LDA gives Cd6MgZnS6Se2 (Fmm2) an E_mix (ref. Cd3ZnS3Se and Cd3MgS3Se, both Pmm2) of -1.614 meV atom⁻¹.